{"formula": "the reaction SiFI3* → SiI3* + F* on Mo/Si-terminated tetragonal MoSi2(110)", "xc": "rev-vdW-DF2", "remark": "the saddle has no imaginary mode on a rigid slab; it probably has a faster way to split; an earlier saddle may be higher", "r(F···Si) of the scissile bond in the transition structure [Å]": 3.32, "net charge on the adsorbate at the saddle point (Bader partitioning) [e]": -1.33, "zero-point energy contribution to the forward activation barrier [eV]": -0.02}